{"formula": "monoclinic ZrO2(-111) hydroxylated to 4.5 bridged OH groups/nm²", "case": "surface O atom (bonded to 3 Zr, and to B of the adsorbate; 0.8 Å below the adsorbate-free surface's top heavy atom) beside reacted B2H6 (rearranged), at a coverage of 0.75/nm²", "xc": "r2SCAN+rVV10", "remark": "other products may be lower", "shortest bond length O-Zr [Å]": 2.30, "longest bond length O-Zr [Å]": 2.35, "bond length O-B (to the adsorbate) [Å]": 1.46}